Within r²SCAN, Cu12AuGa3 (P4/mmm, #123) is found to have a reflectivity at 450 nm of 58 %, a reflectivity at 550 nm of 69 %, a reflectivity at 633 nm of 80 % and a reflectivity at 650 nm of 82 %.